Within DFT (PBEsol), a 2D slab of hafnium diselenide (HfSe₂) is found to have an E_vac − E_VBM of 5.5 eV.
Pd₅Ga₃ intermetallic (Pbam) was studied in DFT (PBE), where its calculated bandgap equals 0.0 eV.